Simulation summary

At the r²SCAN+rVV10 level, CuNaSe (No. 129) shows a formation energy of -0.7 eV per atom. At the PBE+D3(BJ) level, gray As (-2.4% uniaxial strain along [1-100]) shows a mean transverse strain of 0.822 %.